DFT results

LAK on r2SCAN geometries gives a Ga atom (neighbours O at 1.82, 1.89 and 1.93 Å; H at 1.56 Å; nearest metal Ga at 2.88 Å; 1.56 Å from the defect) at an O vacancy with one H 3.0 Å away (charge +1; as H on metal; the missing O was bonded to 2 In and 2 Ga; the metals nearest to the vacant site are In at 2.2 Å, Ga at 2.4 Å, Ga at 2.4 Å, In at 2.8 Å and Ga at 3.4 Å) in amorphous ternary oxide containing indium and gallium in a mole ratio of 1 to 1 (remark: such values missed their lab check; a learned potential made the glass) a ⁷¹Ga quadrupolar coupling constant C_Q of 26.3 MHz and an asymmetry parameter η of the electric field gradient tensor of 0.86.